First-principles data

Task: estimate the PBEsol on r²SCAN+rVV10 geometries result for a free-standing (001) film of 10 cation layers cut from rutile (P42/mnm) TiO2 (bare) (remark: not checked against measurements; these methods wrongly put other TiO2 phases below rutile).
Answer: relative energy with respect to the bulk rutile phase (P42/mnm) 344.2 meV per cation